| Crystal | System | Method | Remark | Result |
|---|---|---|---|---|
| interstitial H in non-crystalline In-Ga oxide of metal ratio In:Ga = 1:1 | 180-atom model no. 6 | HSE06 + transition-state theory with r²SCAN prefactors | a learned potential made the glass; the activation energy is too high, to judge by measurements | log₁₀ D$_q$ (cm² s⁻¹), q = +1, at 100 °C -19.9 |
| interstitial H in non-crystalline In-Zn oxide of metal ratio In:Zn = 1:2 | 156-atom model no. 6 | r²SCAN + transition-state theory | a learned potential made the glass; the activation energy is too high, to judge by measurements | log₁₀ D$_q$ (cm² s⁻¹), q = +1, at 100 °C -15.6; log₁₀ D$_q$ (cm² s⁻¹), q = +1, at 200 °C -12.5; log₁₀ D$_q$ (cm² s⁻¹), q = +1, at 300 °C -10.4; log₁₀ D$_q$ (cm² s⁻¹), q = +1, at 400 °C -8.9 |
| interstitial H in a non-crystalline In-Ga-Zn mixed oxide (In:Ga:Zn = 2:1:3 by moles of metal) | 162-atom model no. 7 | DD-PBE0 + transition-state theory with r²SCAN prefactors | a learned potential made the glass; the activation energy is too high, to judge by measurements | log₁₀ D$_q$ (cm² s⁻¹), q = +1, at 100 °C -17.3; log₁₀ D$_q$ (cm² s⁻¹), q = +1, at 200 °C -14.0; log₁₀ D$_q$ (cm² s⁻¹), q = +1, at 300 °C -11.9 |
| interstitial H in amorphous In-Ga-Zn oxide (In:Ga:Zn = 2:1:1) | mean over samples | HISS + transition-state theory with r²SCAN prefactors | a learned potential made the glass; the activation energy is too high, to judge by measurements | log₁₀ D$_q$ (cm² s⁻¹), q = +1, at 100 °C -19.4; log₁₀ D$_q$ (cm² s⁻¹), q = +1, at 200 °C -15.5 |